DFT results

crystal  space group  case  functional  remark  result
FeC₂N₂Te₂  C2/m, no. 12  -  LDA  -  E_form 0.31 eV atom⁻¹
Ni₂AgIn  P-6m2, no. 187  under biaxial strain of -1.5% in the (0001) plane  PBEsol  -  near-Fermi-level density of states (DOS, window half-width ≈ 0.4 eV) 0.734 states/eV per atom; E_strain 4.685 meV per atom; mean in-plane stress (negative in compression) -2.998 GPa
ordered Ge₀.₅Si₀.₅O₂  Cmmm, no. 65  +1% [010] uniaxial strain  PBE  -  largest Si–ligand distance in the first coordination shell 1.826 Å; average transverse strain -0.068 %
WTi₃CN₃  P3m1, no. 156  +0.5% [11-20] uniaxial strain  PBE  -  near-Fermi-level density of states (DOS, window half-width ≈ 0.2 eV) 0.662 states/eV per atom; E_strain 0.354 meV per atom; uniaxial stress (tension positive) 2.235 GPa
VPb₃  Pm-3n, no. 223  -  SevenNet-0 (machine-learned potential)  -  cell volume per atom 26.8 Å³ per atom
TaMoTe4  Pm  -  rev-vdW-DF2  -  theoretical density 8.453 g/cm³; average nearest-neighbour interatomic distance 2.748 Å; unit-cell edge length a 6.268 Å; unit cell dimension b 3.625 Å; lattice parameter c 7.129 Å; angle between the a and c axes of the conventional cell 107.3 °
AgBiCl₄  -  2D sheet, uniaxial strain of +4% parallel to the shortest primitive vector  PBEsol  -  calculated band gap Eg 1.42 eV
Y2Zr2O7  Fd-3m  -  r2SCAN  -  cell volume per atom 13.1 Å³ per atom
GaAl₅P₅Sb  Cm, no. 8  -  PET-OMat-S (machine-learned potential)  -  minimum optical phonon frequency ω_min at the Γ point (imaginary modes negative) 59.74 cm^-1
CdInAlO₄  R3m, no. 160  -  r2SCAN+D4  doubtful: the differences between the cells may be largely numerical noise or rounding  electron effective mass 0.26 mₑ
ordered Zr₀.₇₅Ti₀.₂₅O₂  Amm2, no. 38  -  r2SCAN  -  largest O–ligand distance in the first coordination shell 2.085 Å
CdAs  Pbca, no. 61  (001) biaxial strain, ε∥ = +1.6%, ε⊥ = 0  PBEsol  -  average nearest-neighbour interatomic distance 2.564 Å; shortest Cd nearest-neighbour distance 2.661 Å; largest Cd–ligand distance in the first coordination shell 3.070 Å
InGaAlSb₃  P3m1, no. 156  -  PBE  -  incompressibility 43 GPa
cubic Ba2BiTaO6  Fm-3m  -0.75% uniaxial strain along [001]  PBEsol  -  harmonic mean of the directional hole effective masses 0.358 mₑ
tetragonal bismuth oxyiodide  -  -  PBE+D3(BJ)  -  electron effective mass 0.28 mₑ
Lu₂YAl₃O₉  Cmmm, no. 65  -  SevenNet-l3i5 (machine-learned potential)  -  minimum optical phonon frequency ω_min at the Γ point (imaginary modes negative) -225.3 cm^-1